According to HSE06, CuLaBaTeSeS (Pnma) has a theoretical minimum direct band gap of 1.56 eV, a theoretical band gap including spin-orbit coupling of 1.48 eV and a theoretical minimum vertical band gap in the presence of SOC of 1.48 eV. At the r²SCAN level, Cr2V4C3S3 (C2/c) shows an enthalpy of formation of -0.68 eV per atom. At the r2SCAN+rVV10 level, CuK2Br4 (P4/mmm) shows a theoretical energy gap of 0.93 eV. According to r²SCAN, AgPd2RhSc4 (R-3m) has a number of electrons in occupied 3d states per Sc atom of 1.8, a Sc 3d-band center vs. EF (occupied states) of -2.30 eV, a number of electrons in occupied 4d states per Rh atom of 8.4, a Rh 4d-band center vs. EF (occupied states) of -2.78 eV, a number of electrons in occupied 4d states per Pd atom of 9.3 and a Pd 4d-band center vs. EF (occupied states) of -3.67 eV. At the HSE06 level, Ag(NH3)CN (Pbcm) shows a theoretical minimum direct band gap of 3.43 eV and a theoretical band gap including spin-orbit coupling of 3.02 eV. According to r2SCAN+rVV10, C10H10O12Zn2 (P21/c) has a hole mass along the b-axis of 2.0 m_e, an effective mass of holes at 4° to the c-axis of 7.2 m_e and a hole eff. mass (4° from bc-plane normal) of 27 m_e. According to r2SCAN+rVV10, AgSBr3 (P-1) has an enthalpy of formation of -0.16 eV per atom. According to r²SCAN, In2ScY (Fm-3m) has a number of electrons in occupied 5p states per In atom of 2.3 and an In 5p-band center vs. EF (occupied states) of -2.50 eV. According to r²SCAN, Ni2Rh3Ir (P4/mmm) has a number of electrons in occupied 3d states per Ni atom of 8.7, a Ni 3d-band center vs. EF (occupied states) of -2.26 eV, a number of electrons in occupied 4d states per Rh atom of 8.2, a Rh 4d-band center vs. EF (occupied states) of -3.09 eV, a number of electrons in occupied 5d states per Ir atom of 7.8 and an Ir 5d-band center vs. EF (occupied states) of -3.95 eV. According to r2SCAN+rVV10, BaSrAs2 (Cm) has a single-crystal elastic constant C44 of 21.0 GPa, a single-crystal elastic constant C55 of 26.1 GPa, a single-crystal elastic constant C66 of 14.7 GPa, a single-crystal elastic constant C15 of 4.8 GPa, a single-crystal elastic constant C25 of -5.6 GPa and a single-crystal elastic constant C35 of 1.3 GPa. According to r2SCAN+U shifted to the HSE06 gap, pyrochlore Mn2Tl2O7 has a direct contribution to the absorption coefficient at 589 nm of 1.3 per μm and an ideal solar cell efficiency for a 0.5 μm thick absorber with direct absorption only of 11.7 %. According to HSE06, Na3Y3PaSe8 (R-3m) has a theoretical energy gap of 1.93 eV.